Simulation summary

amorphous InGaZnO4 (cooled at 3 K/ps), O atom (bonded to 2 Ga and 2 Zn; 3.01 Å from the defect) at interstitial H (charge +1; as a hydroxyl; nearest metals Zn at 2.4 Å, Zn at 2.5 Å, In at 2.7 Å, Ga at 2.7 Å and Zn at 2.8 Å)
functional: r²SCAN
remark: not checked against measurements; a learned potential made the glass; includes a lasting rearrangement of the glass; without the cell's charged background, about 0.2 eV higher per unit of positive charge; with the core hole its sign may differ
initial-state contribution to the O 1s binding energy shift from the average over O atoms in the defect-free film: 0.88 eV
initial-state ΔBE(O 1s) vs. the same atom without the defect: 0.06 eV